r2SCAN+rVV10 with HSE06 band edges run on 2H-molybdenum(IV) selenide, Bi at the Mo position (Bi_Mo) (remark: not converged with the cell's size; such peaks were too low in GaN; this method missed its lab check on levels) finished: emission peak energy for radiative electron capture in charge state 0 = 0.86 eV
r2SCAN with HSE06 band edges run on orthorhombic yttrium(III) fluoride, C at the Y position (C_Y), in the growth that favours it most, with chemical potentials relative to the elements of 0 eV for C and -10.45 eV for Y (remark: not checked against measurements) finished: formation energy E_f of the defect with charge +1 for a Fermi level at the top of the valence band = 0.74 eV, formation energy E_f of the defect with charge 0 for a Fermi level at the top of the valence band = 5.84 eV, formation energy E_f of the defect with charge -1 for a Fermi level at the top of the valence band = 10.44 eV, formation energy E_f of the defect with charge -2 for a Fermi level at the top of the valence band = 16.47 eV, defect formation enthalpy with the Fermi energy at midgap = 5.32 eV
r2SCAN+rVV10//rev-vdW-DF2 run on surface reaction RuCl2(CO)3_ads → RuCl2(CO)2_ads + CO_ads on Ru(0001) with a Cl precoverage of 3.9 × 10¹⁴ atoms/cm², 1.02 nm² cell (remark: the same calculation in rev-vdW-DF2 missed its lab check on clean surfaces' barriers; the layer rearranges into a higher form than its reference, and a lower one may exist; the saddle has no imaginary mode on a rigid slab) finished: intrinsic activation energy of the surface step, from the adsorbed reactant = 0.05 eV
DD-PBE0 on HSE06 geometries run on α-quartz silicon(IV) oxide in No. 154, Zr at the Si position neighboring Zr at the Si position (Zr_Si–Zr_Si), charge -1, spin 1/2, about C1 symmetry, nucleus: Zr with 4 O at 1.97 to 1.99 Å, part of the defect and with the most spin (remark: hardly checked against measurements for such a metal; a lower, rearranged state exists; much of the isotropic part may be the PAW potential's error; the isotropic part is numerically unsure by about 3 MHz; the orbital term is left out, and may be large; the isotropic part lacks core polarization) finished: a_iso(⁹¹Zr) = -184 MHz